DFT results

a-SiO2 (4.1 OH/nm²), reaction O-H* + SiH3(NsBu2) → O-SiH3* + HNsBu2 (first ligand exchange; NsBu2 = di-sec-butylamido), 1.45 nm² cell; HSE06-D3(BJ)//r²SCAN+rVV10 (remark: r2SCAN+rVV10 missed its lab check on barriers; one patch of a glass that a learned potential made); activation barrier (from an intermediate) 0.12 eV; transition-state energy (relative to the separated reactants) -1.05 eV; reverse barrier (from the adsorbed products) 0.42 eV; overall barrier (largest rise from any state to a later one, desorption included) 0.77 eV
β-Si3N4(0001) surface with 6.0 NH2/nm² and 6.0 NH/nm², reaction N-H* + Si2Cl6 → N-Si(SiCl3)Cl2* + HCl (first ligand exchange; SiCl3 = trichlorosilyl), 1.50 nm² cell; RPBE//r²SCAN+rVV10 (remark: r2SCAN+rVV10 missed its lab check on barriers); activation barrier (largest rise from a minimum to a saddle) 1.28 eV
(2×1)-reconstructed Si(100) surface with each dimer atom capped by a single Cl, etch step (*Si)2(*SiCl)Si• + PF5(g) → (*Si)2(*SiCl)SiF + PF4(g) (the dangling bond taking F from PF5), 1.18 nm² cell; r²SCAN+rVV10 (remark: this method missed its lab check on barriers; semilocal DFT tends to lower or remove radicals' barriers); activation barrier (from the adsorbed state) 0.86 eV; transition-state energy (relative to the separated reactants) 0.63 eV; reverse barrier (from the adsorbed products) 1.08 eV; overall barrier (largest rise from any state to a later one, desorption included) 0.86 eV
hydroxylated bixbyite In2O3(111), OH_br density = 3.4 nm⁻² (br = bridging), reaction O-H* + Sn(OMe)4 → O-Sn(OMe)3* + MeOH (first ligand exchange), 1.78 nm² cell; rev-vdW-DF2//r²SCAN+rVV10 (remark: r2SCAN+rVV10 missed its lab check on barriers; a lower path may exist; the saddle may be that of another motion); activation barrier (from the adsorbed state) 1.07 eV; transition-state energy (relative to the separated reactants) -1.66 eV; reverse barrier (from the adsorbed products) 0.28 eV; overall barrier (largest rise from any state to a later one, desorption included) 1.54 eV
clean GaAs(110) surface, reaction NH3(g) → NH2* + H* (dissociative adsorption; NH2 goes to the Ga atom and H to the As atom) at two bonded surface atoms (bare Ga and bare As), 1.35 nm² cell; HSE06-D3(BJ)//r²SCAN+rVV10 (remark: r2SCAN+rVV10 missed its lab check on barriers); activation barrier (from the adsorbed state) 2.22 eV; transition-state energy (relative to the separated reactants) 0.86 eV; reverse barrier 1.05 eV
LaF3(0001), ligand transfer F* + SiF2Cl2 → Cl* + SiF3Cl, which hands Cl to a top La atom (originally bonded to 9 F), 1.33 nm² cell; r²SCAN+rVV10 (remark: this method missed its lab check on barriers; a higher saddle may lie on the way; other bonds change too); activation barrier (from the adsorbed state) 0.47 eV
β-phase Ga2O3(010) surface after hydroxylation, with areal densities of 5.8 nm⁻² for terminal OH and 5.8 nm⁻² for bridging OH, reaction O-H* + Sn(iPr)(NMe2)3 → O-Sn(iPr)(NMe2)2* + HNMe2 (first ligand exchange), 1.37 nm² cell; rev-vdW-DF2//r²SCAN+rVV10 (remark: r2SCAN+rVV10 missed its lab check on barriers; a lower path may exist); activation barrier (from the adsorbed state) 0.12 eV; transition-state energy (relative to the separated reactants) -1.15 eV; reverse barrier (from the adsorbed products) 0.42 eV; overall barrier (largest rise from any state to a later one, desorption included) 0.33 eV
Si4O5N2 (amorphous), reaction Si-O + HCl → Si-Cl + H-O of one molecule with one Si-O bond, at the bond with the lowest transition state found; r²SCAN+rVV10 (remark: barely checked against measurements; a learned potential made the glass; probably about 0.2 eV too low, to judge by coupled cluster on molecules); activation barrier (from the molecule's lowest state beside the bond) 0.52 eV
AlN(10-10), with one NH2 on each top Al and one H on each top N, reaction NH2* + H2O2 → OOH* + NH3 (surface group's replacement), 0.93 nm² cell; RPBE//r²SCAN+rVV10 (remark: not checked against measurements; other bonds change too); activation barrier (from the adsorbed state) 0.97 eV; transition-state energy (relative to the separated reactants) 0.80 eV; reverse barrier (from an intermediate) 0.21 eV
β-ZrF4(-111), ligand transfer F* + AlCl(CH3)2 → CH3* + AlFCl(CH3), which hands CH3 to a top Zr atom (originally bonded to 6 F), 1.80 nm² cell; ωB97M-V//r²SCAN+rVV10 (remark: r2SCAN+rVV10 missed its lab check on barriers; a higher saddle may lie on the way; a lower path may exist; the barrier may be largely the molecule's release from another site); activation barrier (from the adsorbed state) 0.42 eV; transition-state energy (relative to the separated reactants) -0.81 eV; reverse barrier (from the adsorbed products) 0.43 eV
stepped (0001) surface of 4H-SiC (bilayer step height), all other surface sites capped by H, reaction CH3* + H* → CH2* + H2(g) (elimination from an adsorbed fragment; the group's H leaves with the other site's H) at two neighbouring atoms of a step's edge (C-CH3 and C-H), 2.62 nm² cell; rev-vdW-DF2//r²SCAN+rVV10 (remark: not checked against measurements; a lower path may exist; the saddle may be that of another motion); activation barrier 3.86 eV; reverse barrier (from the adsorbed products) 0.24 eV
InP(001)-2×2:H, reaction GaCl3(g) + H* → GaCl2* + HCl(g) (exchange with a surface group; the molecule's Cl atom bonds to the surface group's H atom, and the rest of the molecule stays on the surface) at a surface P atom, one H on each dimer, 1.39 nm² cell; rev-vdW-DF2//r²SCAN+rVV10 (remark: not checked against measurements; the saddle may be that of another motion); activation barrier (from the adsorbed state) 1.67 eV; transition-state energy (relative to the separated reactants) -0.01 eV; reverse barrier (from the adsorbed products) 0.09 eV; overall barrier (largest rise from any state to a later one, desorption included) 1.93 eV
hydroxylated α-Al2O3(0001), with 15.3 bridging OH per nm², reaction O-H* + (O)2AlEt* → (O)3Al* + C2H6 (later ligand exchange; following O-H* + AlEt3 → O-AlEt2* + C2H6 and then O-H* + O-AlEt2* → (O)2AlEt* + C2H6; the grafted Al is bonded to two O and one OH of the surface), 1.37 nm² cell; HSE06-D3(BJ)//r²SCAN+rVV10 (remark: r2SCAN+rVV10 missed its lab check on barriers); activation barrier 1.09 eV; reverse barrier (from the adsorbed products) 1.45 eV
fluorinated hexagonal wurtzite (P6_3mc) ZnO(10-10) with 11.9 F/nm², ligand transfer F* + SiHCl3 → Cl* + SiHFCl2, which hands Cl to a top Zn atom (originally bonded to 4 F and 1 O), 1.34 nm² cell; HSE06-D3(BJ)//r²SCAN+rVV10 (remark: r2SCAN+rVV10 missed its lab check on barriers; a higher saddle may lie on the way; the saddle covers only a later part of the step; the surface is metastable, as it has a lower form); activation barrier (from the adsorbed state) 0.57 eV; transition-state energy (relative to the separated reactants) 0.02 eV
Y2Si2O7 (amorphous), reaction Si-O + NH3 → Si-NH2 + H-O of one molecule with one Si-O bond, at the bond with the lowest transition state found; PBE0-D3(BJ) on r²SCAN+rVV10 geometries (remark: barely checked against measurements; a learned potential made the glass; probably about 0.2 eV too low, to judge by coupled cluster on molecules; the search is unsure in glasses with a metal; the attacked bond doesn't fully break; includes the molecule's move from another atom, where it may react more easily); activation barrier (from the molecule's lowest state beside the bond) 1.15 eV
(10-14) MgCl2, ligand transfer Cl* + Ga(CH3)3 → CH3* + GaCl(CH3)2, which hands CH3 to a top Mg atom (originally bonded to 5 Cl), 1.56 nm² cell; r²SCAN+rVV10 (remark: this method missed its lab check on barriers; no saddle was found); activation barrier (from the adsorbed state) 1.97 eV; overall barrier (largest rise from any state to a later one, desorption included) 1.97 eV